r²SCAN run on ThCd2 (P6/mmm), (11-20) surface, 12.5 Å film finished: γ_surf = 1.0 J/m²
HSE06 run on RbCrCl3 (C2/c, #15), (110) surface, 12.0 Å thick (remark: not the ground state) finished: γ_surf = 0.1 J/m²
HSE06 run on ScGe (scandium monogermanide) (I41/amd, #141), (101) surface, 7.6 Å thick (remark: doubtful: it includes the strain energy of another functional's geometry) finished: γ_surf = 1.4 J/m²
HSE06 run on Pd2NiTe2 (Ibam, #72), (010) surface, 16.9 Å thick (remark: doubtful: it includes the strain energy of another functional's geometry) finished: γ_surf = 0.2 J/m²
optPBE-vdW run on Pu2Ni2Sn (P4/mbm, #127), (100) surface, 7.0 Å thick (remark: not the ground state; doubtful: it includes the strain energy of another functional's geometry) finished: γ_surf = 1.4 J/m²
HSE06 run on VPd (Pnma, #62), (110) surface, 3.9 Å thick (remark: doubtful: it includes the strain energy of another functional's geometry) finished: γ_surf = 1.8 J/m²
GGA-PBEsol run on ZrTiPd (P4/mmm, #123), (101) surface, 12.2 Å thick finished: γ_surf = 2.1 J/m²
HSE06 run on Mg2TaN3 (Cmc21, #36), (100) surface, 15.2 Å thick finished: γ_surf = 1.2 J/m²
GGA-PBEsol run on BaSbO2Cl (Cmcm, #63), (100) surface, 11.6 Å thick finished: γ_surf = 0.8 J/m²
GGA-PBEsol run on CaIrGaAl (R3m, #160), (11-20) surface, 12.8 Å thick finished: γ_surf = 1.4 J/m²
SevenNet-0 (machine-learned potential) run on RuRh3 (P4/mmm, #123), (110) surface, 7.5 Å thick finished: γ_surf = 2.0 J/m²
sX-LDA run on fluorite-type platinum dialuminide, (311) surface, 14.2 Å thick (remark: doubtful: it includes the strain energy of another functional's geometry) finished: γ_surf = 1.8 J/m²
r²SCAN run on TlCdSbBr6 (P312), (11-20) surface, 3.6 Å film finished: γ_surf = 0.2 J/m²
r²SCAN run on SrIn8 (I4/mmm), (100) surface, 9.8 Å film (remark: doubtful: the cells may differ in a second way, such as a distortion that only some of them made, so their differences needn't come from the stated change) finished: γ_surf = 0.3 J/m²
PET-OMat-S (machine-learned potential) run on ScAuZnIn (F-43m, #216), (110) surface, 7.0 Å thick finished: γ_surf = 0.8 J/m²
GGA-PBEsol run on BaZnO2 (barium zinc oxide) (Pnma, #62), (100) surface, 14.9 Å thick finished: γ_surf = 1.0 J/m²
GGA-PBEsol run on Li3SbO4 (lithium orthoantimonate) (P2/c, #13), (010) surface, 12.2 Å thick finished: γ_surf = 2.0 J/m²
vdW-DF-cx run on W3Cr (Fm-3m, #225), (110) surface, 6.5 Å thick (remark: doubtful: it includes the strain energy of another functional's geometry) finished: γ_surf = 3.9 J/m²
r²SCAN run on Ir2PdNi (R-3m, #166), (11-20) surface, 5.4 Å thick finished: γ_surf = 2.6 J/m²
HSEsol run on Co2PtNi3 (Amm2), (010) surface, 7.7 Å film (remark: doubtful: it includes the strain energy of another functional's geometry) finished: γ_surf = 2.0 J/m²
SevenNet-l3i5 (machine-learned potential) run on Nb2RuTe4 (C2/m, #12), (110) surface, 7.1 Å thick finished: γ_surf = 0.5 J/m²
HSE06 run on Pd8AuSn2 (Immm), (001) surface, 12.0 Å film (remark: doubtful: it includes the strain energy of another functional's geometry) finished: γ_surf = 1.4 J/m²
GGA-PBEsol run on Sc4ZrZn (P4/mmm), (110) surface, 6.8 Å film finished: γ_surf = 1.4 J/m²
HSE06 run on Mg2FeGa3 (P63/mmc, #194), (10-10) surface, 9.0 Å thick (remark: doubtful: it includes the strain energy of another functional's geometry) finished: γ_surf = 0.7 J/m²
r²SCAN+D3(BJ)-ATM run on Ti4In3 (P63/m, #176), (10-11) surface, 7.8 Å thick (remark: doubtful: it includes the strain energy of another functional's geometry) finished: γ_surf = 1.8 J/m²
r²SCAN run on BaSr3Pd (I4mm, #107), (100) surface, 6.0 Å thick finished: γ_surf = 0.4 J/m²
GGA-PBEsol run on K4CdBi2 (R-3m), (11-20) surface, 12.2 Å film finished: γ_surf = 0.2 J/m²
r²SCAN run on Cd2HgTe3 (Pmn21, #31), (100) surface, 9.2 Å thick finished: γ_surf = 0.2 J/m²
MEAM (force field) run on Ti2Pd3 (Cmcm), (010) surface, 9.4 Å film (remark: doubtful) finished: γ_surf = 2.0 J/m²
PET-OMat-S (machine-learned potential) run on ordered CaAuP0.5Sb0.5 (P3m1, #156), (11-20) surface, 4.4 Å thick finished: γ_surf = 0.5 J/m²
GGA-PBEsol run on ordered In0.25Al0.75As0.5Sb0.5 (P3m1, #156), (11-20) surface, 10.6 Å thick finished: γ_surf = 0.4 J/m²
r²SCAN run on Sr2Sc2O5 (C2/m, #12), (010) surface, 6.2 Å thick finished: γ_surf = 1.0 J/m²